Task: estimate the PET-OMAD-S (machine-learned potential) result for MgCN₂ [R-3m, #166].
Answer: wavenumber of the lowest-lying optical phonon at the Brillouin zone centre (negative if imaginary) 240.1 cm⁻¹

Task: estimate the r2SCAN meta-GGA result for Cs2AgCl [P4/mmm].
Answer: wavenumber of the lowest-lying optical phonon at the Brillouin zone centre (negative if imaginary) 40.52 cm⁻¹

Q: What does GGA-PBEsol give for NaLaSSe [R3m]?
A: The wavenumber of the lowest-lying optical phonon at the Brillouin zone centre (negative if imaginary) is 108.6 cm⁻¹, the average electronic part of the relative permittivity is 5.743, the average κL at 300 K is 2.580 W/m·K, the lattice thermal conductivity κ⊥ (normal to c) at 300 K is 3.313 W/m·K, the κL,c(300 K) is 1.114 W/m·K and the lattice thermal conductivity (κxx + κyy + κzz)/3 at 300 K with one isotope per element is 2.598 W/m·K.

Q: What does r2SCAN+D3(BJ) give for Cu₂SiO₃ [Cmc2₁, #36] (+1.6% biaxial strain in the (100) plane, other dimensions held)?
A: The wavenumber of the lowest-lying optical phonon at the Brillouin zone centre (negative if imaginary) is 58.24 cm⁻¹.

Q: What does GGA-PBEsol give for In4Ga2As3Sb3 [P3m1]?
A: The wavenumber of the lowest-lying optical phonon at the Brillouin zone centre (negative if imaginary) is 23.88 cm⁻¹.

Q: What does GGA-PBEsol give for Zr₄SiC₂P [P-6m2, #187]?
A: The wavenumber of the lowest-lying optical phonon at the Brillouin zone centre (negative if imaginary) is 99.62 cm⁻¹, the phonon-limited basal-plane resistivity at 300 K is 30.17 uOhm cm, the phonon resistivity ρph parallel to c at T = 300 K is 97.70 uOhm cm, the EPC constant λ is 0.419 and the conduction-electron mean free path at 300 K is 5.415 nm.

Task: estimate the PET-OMat-S (machine-learned potential) result for HgCdZn₂S₃Se [Amm2, #38].
Answer: wavenumber of the lowest-lying optical phonon at the Brillouin zone centre (negative if imaginary) 31.76 cm⁻¹

Q: What does GGA-PBEsol give for ZnBe₃SeTe₃ [R3m, #160]?
A: The wavenumber of the lowest-lying optical phonon at the Brillouin zone centre (negative if imaginary) is 42.76 cm⁻¹, the average electronic part of the relative permittivity is 7.590, the mean long-wavelength refractive index is 2.755 and the extraordinary minus ordinary refractive index is 0.011.